First-principles data

| formula | space group | case | theory | remark | net magnetization [Bohr magnetons per atom] |
|---|---|---|---|---|---|
| U<sub>2</sub>TlSe<sub>6</sub> | Immm, no. 71 | - | LDA | doubtful: the k-mesh, or the interpolation on it, may be too coarse | 0.39 |
| NiCr<sub>2</sub>TiO<sub>6</sub> | R3, no. 146 | - | r²SCAN | - | 0.40 |
| Sc4PtCo2Ga | R-3m | - | TM | - | 0.20 |
| ScMn<sub>2</sub>P<sub>2</sub> | I4/mmm, no. 139 | - | r²SCAN | doubtful: it relaxed to a cell whose proportions differ from the given one's by over 8% | 0.91 |
| Fe<sub>6</sub>Cu<sub>3</sub>PdNi<sub>2</sub> | P4/mmm, no. 123 | - | r²SCAN | - | 1.59 |
| Co3Cu | P-6m2 | +1.6% biaxial strain in the (0001) plane | WC | - | 1.16 |
| CaMn2Sb2 | P-3m1 | +3% biaxial strain in the (0001) plane, other dimensions held | LDA (VWN) | not the ground state | 1.31 |
| RhFeNi<sub>2</sub>O<sub>6</sub> | R3, no. 146 | R3-ordered, unlike-pair fraction 100% | PBEsol | - | 0.29 |
| Co<sub>6</sub>BSnPb | P4<sub>2</sub>/mmc, no. 131 | - | PBEsol | - | 0.28 |
| Mn<sub>2</sub>AlB<sub>2</sub> MAB phase | - | up-up-down spin configuration | PBEsol | - | 0.12 |
| CsCrTe<sub>2</sub> | R3m, no. 160 | under 1.5 GPa | HSE06 | - | 0.75 |
| K<sub>2</sub>FeSe<sub>2</sub>O<sub>6</sub> | R-3m, no. 166 | - | LDA | - | 0.36 |